- Re (P63/mmc), Pt on Re's site: r2SCAN net Bader charge of platinum -0.88 e, local magnetic moment on Pt 0 μ_B, relaxation volume -0.2 Å³, shortest platinum-rhenium distance 2.74 angstrom
- clean GaAs(110) surface, Pt atom (bonded to 4 C, and to As of the surface) of intact adsorbed Pt(MeCp)Me3, adsorption density 0.74 nm⁻²: r2SCAN on r2SCAN+rVV10 geometries (remark: partly dissociated, with a bond stretched by over 18%) net Bader charge of the platinum atom in the ground state 0.39 e, q_Bader(Pt) with the core hole (hole charge included) 0.37 e, increase in the adsorbate's Bader electron population with the core hole (an overestimate of the charge transfer) 0.37
- clean GaN(101̄0) surface, Pt atom (in C8H13Pt; bonded to 4 C, and to N and Ga of the surface) of reacted Pt(MeCp)Me3 (split into C8H13Pt (on Ga and N) and CH3 (on Ga)), adsorption density 1.01 nm⁻²: r2SCAN on r2SCAN+rVV10 geometries (remark: other products may be lower) net Bader charge of the platinum atom in the ground state 0.22 e, q_Bader(Pt) with the core hole (hole charge included) 0.30 e, increase in the adsorbate's Bader electron population with the core hole (an overestimate of the charge transfer) 0.36
- Ni2Al3 (P-3m1), Pt migration by the vacancy mechanism, on Al's site, paired with a vacancy of Al: r2SCAN QB(Pt, TS) from Bader charge analysis -2.82 e, Pt magnetic moment at the saddle point 0 μ_B, relaxation volume at the saddle point -5.8 Å³, d_min(Pt-Al) at the TS 2.50 angstrom, d_min(Pt-Ni) at the TS 2.77 angstrom
- uncovered (111) face of platinum, surface Pt atom (bonded to 9 Pt, and to Cl and Ti of the adsorbate; 0.1 Å above the adsorbate-free surface's top heavy atom; one of 2 alike) beside the adsorbed product of the step TiCl4 → TiCl3* + Cl*, adsorption density 0.94 nm⁻²: r2SCAN on r2SCAN+rVV10 geometries (remark: the program warned about the relaxation's electronic state; the product may have lower forms) net Bader charge of the platinum atom in the ground state -0.04 e, q_Bader(Pt) with the core hole (hole charge included) 0.02 e, highest minus lowest initial-state Pt 4f7/2 core-level shift (CLS) among like atoms 0.20 eV